DFT results

| formula | symmetry | method | nearest-neighbour Ni–Ge distance [Å] | nearest-neighbour Ca–Ge distance [Å] |
|---|---|---|---|---|
| CaNiGe2 | No. 63 | r²SCAN | 2.32 | 3.13 |